ordered Cs0.5K0.5NaTe (No. 99) by r2SCAN+rVV10 shifted to the HSE06 gap => threshold energy for direct absorption of 1 per micrometer 2.84 eV, theoretical E_onset − E_g 0.10 eV, threshold energy for direct absorption of 10 per micrometer 3.69 eV, direct contribution to the absorption coefficient at 589 nm 0.00 per μm, theoretical maximum power conversion efficiency of a 0.5 μm thick solar cell from direct absorption 6.1 %
C9H16CuN2O7 (No. 2) by r2SCAN+rVV10 shifted to the HSE06 gap => threshold energy for direct absorption of 1 per micrometer 5.32 eV, theoretical E_onset − E_g 1.06 eV, threshold energy for direct absorption of 10 per micrometer 6.18 eV, direct contribution to the absorption coefficient at 589 nm 0.00 per μm, theoretical maximum power conversion efficiency of a 0.5 μm thick solar cell from direct absorption 0.0 %
Cs2MnF5 (P4/mmm) by r2SCAN+U shifted to the HSE06 gap => threshold energy for direct absorption of 1 per micrometer 6.39 eV, theoretical E_onset − E_g 2.22 eV, threshold energy for direct absorption of 10 per micrometer 6.87 eV, direct contribution to the absorption coefficient at 589 nm 0.00 per μm, theoretical maximum power conversion efficiency of a 0.5 μm thick solar cell from direct absorption 0.0 %
ordered In1.5Ga0.5O3 (No. 148) by r2SCAN shifted to the HSE06 gap => threshold energy for direct absorption of 1 per micrometer 3.56 eV, theoretical E_onset − E_g 0.56 eV, threshold energy for direct absorption of 10 per micrometer 4.21 eV, direct contribution to the absorption coefficient at 589 nm 0.00 per μm, theoretical maximum power conversion efficiency of a 0.5 μm thick solar cell from direct absorption 1.1 %
B3O9Rb3Y2 (No. 33) by r2SCAN shifted to the HSE06 gap => threshold energy for direct absorption of 1 per micrometer 6.63 eV, theoretical E_onset − E_g 0.67 eV, threshold energy for direct absorption of 10 per micrometer 7.26 eV, direct contribution to the absorption coefficient at 589 nm 0.00 per μm, theoretical maximum power conversion efficiency of a 0.5 μm thick solar cell from direct absorption 0.0 %
RbLi6OsO6 (rubidium lithium osmium oxide) (No. 166) by r2SCAN shifted to the HSE06 gap => threshold energy for direct absorption of 1 per micrometer 3.26 eV, theoretical E_onset − E_g 0.03 eV, threshold energy for direct absorption of 10 per micrometer 3.30 eV, direct contribution to the absorption coefficient at 589 nm 0.00 per μm, theoretical maximum power conversion efficiency of a 0.5 μm thick solar cell from direct absorption 1.3 %
CaMgO2 (Pnma) by r2SCAN shifted to the HSE06 gap => threshold energy for direct absorption of 1 per micrometer 5.60 eV, theoretical E_onset − E_g 0.63 eV, threshold energy for direct absorption of 10 per micrometer 6.31 eV, direct contribution to the absorption coefficient at 589 nm 0.00 per μm, theoretical maximum power conversion efficiency of a 0.5 μm thick solar cell from direct absorption 0.0 %
Ra2MnPuO6 (radium manganese plutonium oxide) (No. 69) by r2SCAN+U shifted to the HSE06 gap => threshold energy for direct absorption of 1 per micrometer 2.92 eV, theoretical E_onset − E_g 0.10 eV, threshold energy for direct absorption of 10 per micrometer 4.62 eV, direct contribution to the absorption coefficient at 589 nm 0.00 per μm, theoretical maximum power conversion efficiency of a 0.5 μm thick solar cell from direct absorption 4.7 %
ErO8P2Rb3 (No. 164) by r2SCAN shifted to the HSE06 gap (remark: 4f levels left out) => threshold energy for direct absorption of 1 per micrometer 7.38 eV, theoretical E_onset − E_g 0.83 eV, threshold energy for direct absorption of 10 per micrometer 7.83 eV, direct contribution to the absorption coefficient at 589 nm 0.00 per μm, theoretical maximum power conversion efficiency of a 0.5 μm thick solar cell from direct absorption 0.0 %
Sr4Hf3SnO12 (strontium hafnium tin oxide) (No. 2) by r2SCAN shifted to the HSE06 gap => threshold energy for direct absorption of 1 per micrometer 6.11 eV, theoretical E_onset − E_g 0.18 eV, threshold energy for direct absorption of 10 per micrometer 6.56 eV, direct contribution to the absorption coefficient at 589 nm 0.00 per μm, theoretical maximum power conversion efficiency of a 0.5 μm thick solar cell from direct absorption 0.0 %
Be4ClH7 (No. 31) by r2SCAN shifted to the HSE06 gap => threshold energy for direct absorption of 1 per micrometer 7.24 eV, theoretical E_onset − E_g 0.12 eV, threshold energy for direct absorption of 10 per micrometer 7.53 eV, direct contribution to the absorption coefficient at 589 nm 0.00 per μm, theoretical maximum power conversion efficiency of a 0.5 μm thick solar cell from direct absorption 0.0 %
AcO2SY (No. 99) by r2SCAN shifted to the HSE06 gap => threshold energy for direct absorption of 1 per micrometer 4.60 eV, theoretical E_onset − E_g 0.16 eV, threshold energy for direct absorption of 10 per micrometer 5.04 eV, direct contribution to the absorption coefficient at 589 nm 0.00 per μm, theoretical maximum power conversion efficiency of a 0.5 μm thick solar cell from direct absorption 0.0 %
C8H5FeNO2S (P21/m) by r2SCAN+rVV10 shifted to the HSE06 gap => threshold energy for direct absorption of 1 per micrometer 4.25 eV, theoretical E_onset − E_g 0.17 eV, threshold energy for direct absorption of 10 per micrometer 4.31 eV, direct contribution to the absorption coefficient at 589 nm 0.00 per μm, theoretical maximum power conversion efficiency of a 0.5 μm thick solar cell from direct absorption 0.0 %
BBaBiO4 (No. 12) by r2SCAN shifted to the HSE06 gap => threshold energy for direct absorption of 1 per micrometer 4.70 eV, theoretical E_onset − E_g 0.56 eV, threshold energy for direct absorption of 10 per micrometer 5.06 eV, direct contribution to the absorption coefficient at 589 nm 0.00 per μm, theoretical maximum power conversion efficiency of a 0.5 μm thick solar cell from direct absorption 0.0 %
Cs2RbPbBr5 (cesium rubidium lead bromide) (No. 71) by r2SCAN shifted to the HSE06 gap + spin-orbit coupling => threshold energy for direct absorption of 1 per micrometer 2.83 eV, theoretical E_onset − E_g 0.10 eV, threshold energy for direct absorption of 10 per micrometer 2.83 eV, direct contribution to the absorption coefficient at 589 nm 0.00 per μm, theoretical maximum power conversion efficiency of a 0.5 μm thick solar cell from direct absorption 6.1 %
Na2BiPaO6 (sodium bismuth protactinium oxide) (No. 146) by r2SCAN shifted to the HSE06 gap => threshold energy for direct absorption of 1 per micrometer 3.61 eV, theoretical E_onset − E_g 0.46 eV, threshold energy for direct absorption of 10 per micrometer 3.67 eV, direct contribution to the absorption coefficient at 589 nm 0.00 per μm, theoretical maximum power conversion efficiency of a 0.5 μm thick solar cell from direct absorption 0.7 %
BK3S3 (No. 14) by r2SCAN+rVV10 shifted to the HSE06 gap => threshold energy for direct absorption of 1 per micrometer 3.83 eV, theoretical E_onset − E_g 0.11 eV, threshold energy for direct absorption of 10 per micrometer 4.61 eV, direct contribution to the absorption coefficient at 589 nm 0.00 per μm, theoretical maximum power conversion efficiency of a 0.5 μm thick solar cell from direct absorption 0.2 %
Cs3TmF6 (cesium thulium fluoride) (No. 2) by r2SCAN shifted to the HSE06 gap (remark: 4f levels left out) => threshold energy for direct absorption of 1 per micrometer 8.40 eV, theoretical E_onset − E_g 0.22 eV, threshold energy for direct absorption of 10 per micrometer 9.50 eV, direct contribution to the absorption coefficient at 589 nm 0.00 per μm, theoretical maximum power conversion efficiency of a 0.5 μm thick solar cell from direct absorption 0.0 %
CGd2N2O2 (No. 194) by r2SCAN shifted to the HSE06 gap => threshold energy for direct absorption of 1 per micrometer 5.13 eV, theoretical E_onset − E_g 0.04 eV, threshold energy for direct absorption of 10 per micrometer 5.47 eV, direct contribution to the absorption coefficient at 589 nm 0.00 per μm, theoretical maximum power conversion efficiency of a 0.5 μm thick solar cell from direct absorption 0.0 %
YAlTeO6 (P-31c) by r2SCAN shifted to the HSE06 gap => threshold energy for direct absorption of 1 per micrometer 5.97 eV, theoretical E_onset − E_g 0.33 eV, threshold energy for direct absorption of 10 per micrometer 6.20 eV, direct contribution to the absorption coefficient at 589 nm 0.00 per μm, theoretical maximum power conversion efficiency of a 0.5 μm thick solar cell from direct absorption 0.0 %
RbHIF7 (P-1) by r2SCAN shifted to the HSE06 gap + spin-orbit coupling => threshold energy for direct absorption of 1 per micrometer 6.14 eV, theoretical E_onset − E_g 0.03 eV, threshold energy for direct absorption of 10 per micrometer 6.14 eV, direct contribution to the absorption coefficient at 589 nm 0.00 per μm, theoretical maximum power conversion efficiency of a 0.5 μm thick solar cell from direct absorption 0.0 %
Zn2TiO4 (zinc titanium oxide) (No. 95) by r2SCAN shifted to the HSE06 gap => threshold energy for direct absorption of 1 per micrometer 4.35 eV, theoretical E_onset − E_g 0.19 eV, threshold energy for direct absorption of 10 per micrometer 4.79 eV, direct contribution to the absorption coefficient at 589 nm 0.00 per μm, theoretical maximum power conversion efficiency of a 0.5 μm thick solar cell from direct absorption 0.0 %
stillwellite-type BGeLaO5 (No. 144) by r2SCAN shifted to the HSE06 gap => threshold energy for direct absorption of 1 per micrometer 6.57 eV, theoretical E_onset − E_g 0.48 eV, threshold energy for direct absorption of 10 per micrometer 7.09 eV, direct contribution to the absorption coefficient at 589 nm 0.00 per μm, theoretical maximum power conversion efficiency of a 0.5 μm thick solar cell from direct absorption 0.0 %
hexagonal CdCl3Cs (No. 194) by r2SCAN+rVV10 shifted to the HSE06 gap => threshold energy for direct absorption of 1 per micrometer 4.53 eV, theoretical E_onset − E_g 0.52 eV, threshold energy for direct absorption of 10 per micrometer 5.89 eV, direct contribution to the absorption coefficient at 589 nm 0.00 per μm, theoretical maximum power conversion efficiency of a 0.5 μm thick solar cell from direct absorption 0.0 %
FeZrF6 (iron zirconium fluoride) (No. 2) by r2SCAN+U shifted to the HSE06 gap => threshold energy for direct absorption of 1 per micrometer 4.27 eV, theoretical E_onset − E_g 0.35 eV, threshold energy for direct absorption of 10 per micrometer 4.39 eV, direct contribution to the absorption coefficient at 589 nm 0.00 per μm, theoretical maximum power conversion efficiency of a 0.5 μm thick solar cell from direct absorption 0.0 %
Ca2MnO7P (No. 8) by r2SCAN+U shifted to the HSE06 gap => threshold energy for direct absorption of 1 per micrometer 3.39 eV, theoretical E_onset − E_g 0.04 eV, threshold energy for direct absorption of 10 per micrometer 3.99 eV, direct contribution to the absorption coefficient at 589 nm 0.00 per μm, theoretical maximum power conversion efficiency of a 0.5 μm thick solar cell from direct absorption 1.7 %
C11H18O3S2 (No. 4) by r2SCAN+rVV10 shifted to the HSE06 gap => threshold energy for direct absorption of 1 per micrometer 5.23 eV, theoretical E_onset − E_g 0.10 eV, threshold energy for direct absorption of 10 per micrometer 6.72 eV, direct contribution to the absorption coefficient at 589 nm 0.00 per μm, theoretical maximum power conversion efficiency of a 0.5 μm thick solar cell from direct absorption 0.0 %
RbYb(SO4)2 (P2/c) by r2SCAN shifted to the HSE06 gap => threshold energy for direct absorption of 1 per micrometer 4.34 eV, theoretical E_onset − E_g 0.01 eV, threshold energy for direct absorption of 10 per micrometer 4.57 eV, direct contribution to the absorption coefficient at 589 nm 0.00 per μm, theoretical maximum power conversion efficiency of a 0.5 μm thick solar cell from direct absorption 0.0 %
RbSbSeO6 (P312) by r2SCAN shifted to the HSE06 gap => threshold energy for direct absorption of 1 per micrometer 4.90 eV, theoretical E_onset − E_g 0.53 eV, threshold energy for direct absorption of 10 per micrometer 5.30 eV, direct contribution to the absorption coefficient at 589 nm 0.00 per μm, theoretical maximum power conversion efficiency of a 0.5 μm thick solar cell from direct absorption 0.0 %
AgAsCaO4 (No. 82) by r2SCAN shifted to the HSE06 gap => threshold energy for direct absorption of 1 per micrometer 4.09 eV, theoretical E_onset − E_g 0.59 eV, threshold energy for direct absorption of 10 per micrometer 6.34 eV, direct contribution to the absorption coefficient at 589 nm 0.00 per μm, theoretical maximum power conversion efficiency of a 0.5 μm thick solar cell from direct absorption 0.1 %
LiZnAlF6 (lithium zinc aluminum fluoride) (No. 163) by r2SCAN shifted to the HSE06 gap => threshold energy for direct absorption of 1 per micrometer 9.15 eV, theoretical E_onset − E_g 0.70 eV, threshold energy for direct absorption of 10 per micrometer 9.76 eV, direct contribution to the absorption coefficient at 589 nm 0.00 per μm, theoretical maximum power conversion efficiency of a 0.5 μm thick solar cell from direct absorption 0.0 %
C2FeLi6O14P2V (No. 6) by r2SCAN+U shifted to the HSE06 gap => threshold energy for direct absorption of 1 per micrometer 4.53 eV, theoretical E_onset − E_g 1.17 eV, threshold energy for direct absorption of 10 per micrometer 6.67 eV, direct contribution to the absorption coefficient at 589 nm 0.00 per μm, theoretical maximum power conversion efficiency of a 0.5 μm thick solar cell from direct absorption 0.1 %